Calculated properties

NbH (space group Fm-3m) by PBE → magnetization M 0.00 Bohr magnetons per atom
B6Ir9Tm2 (space group P6/mmm) by r2SCAN (remark: 4f moments left out) → magnetization M 0.00 Bohr magnetons per atom
H2Li3P (space group P4mm) by r2SCAN+rVV10 → magnetization M 0.00 Bohr magnetons per atom
AlGaO3 (space group R-3) by r2SCAN → magnetization M 0.00 Bohr magnetons per atom
C3O3Rb2 (space group P-62m) by r2SCAN → magnetization M 0.00 Bohr magnetons per atom
sulvanite-type copper tantalum selenide (space group P-43m) by r2SCAN+rVV10 → magnetization M 0.00 Bohr magnetons per atom
LiMg2N (space group P63/mmc) by PBE → magnetization M 0.00 Bohr magnetons per atom
HLa3Pb (space group Pm-3m) by PBEsol → magnetization M 0.00 Bohr magnetons per atom
BaInO3 (space group Pm-3m) by r2SCAN → magnetization M 0.20 Bohr magnetons per atom
BiORh (space group P4/nmm) by PBE → magnetization M 0.00 Bohr magnetons per atom
TaTe6W2 (space group Cm) by rev-vdW-DF2 → magnetization M 0.00 Bohr magnetons per atom
LiLu2Pd3 (space group P4/mmm) by PBEsol → magnetization M 0.00 Bohr magnetons per atom
AgInSe2 (silver indium diselenide) (space group R-3m) by r2SCAN+rVV10 → magnetization M 0.00 Bohr magnetons per atom
Au3Cs (space group P63/mmc) by PBEsol → magnetization M 0.00 Bohr magnetons per atom
Ba2CaMoO6 (space group Fm-3m) by r2SCAN+rVV10 → magnetization M 0.00 Bohr magnetons per atom
Th2PoTe (space group P4/mmm) by r2SCAN → magnetization M 0.00 Bohr magnetons per atom
CaLa3Si8 (space group P-4m2) by r2SCAN+rVV10 → magnetization M 0.00 Bohr magnetons per atom
B4MgNb2 (space group Immm) by r2SCAN → magnetization M 0.00 Bohr magnetons per atom
CaCd2 (space group Imma) by r2SCAN → magnetization M 0.00 Bohr magnetons per atom
Ti3Fe3BP2 (space group P-62m) by r2SCAN → magnetization M 0.15 Bohr magnetons per atom
Ti2CH (space group P3m1) by r2SCAN → magnetization M 0.00 Bohr magnetons per atom
Ag2GeMgS4 (space group I-4) by r2SCAN → magnetization M 0.00 Bohr magnetons per atom
D03 AlCu3 by r2SCAN → magnetization M 0.00 Bohr magnetons per atom
MgAl2S4 (space group Pnma) by r2SCAN → magnetization M 0.00 Bohr magnetons per atom
AuF6GaRb2 (space group I4/mmm) by HSE06 → magnetization M 0.00 Bohr magnetons per atom
PdSSi (space group Pca21) by r2SCAN+rVV10 → magnetization M 0.00 Bohr magnetons per atom
NPtSr (space group P4/mmm) by r2SCAN → magnetization M 0.00 Bohr magnetons per atom
MgRh4Al3 (space group P4/mmm) by PBEsol → magnetization M 0.00 Bohr magnetons per atom
ZnCl2 (zinc dichloride) (space group P42/nmc) by r2SCAN+D4 → magnetization M 0.00 Bohr magnetons per atom
Br2Ga3SbSe2 (space group Imm2) by HSE06 → magnetization M 0.00 Bohr magnetons per atom
ScCl3 (scandium(III) chloride) (space group Immm) by r2SCAN → magnetization M 0.00 Bohr magnetons per atom
CaAc3P2Te2 (space group R-3m) by r2SCAN → magnetization M 0.00 Bohr magnetons per atom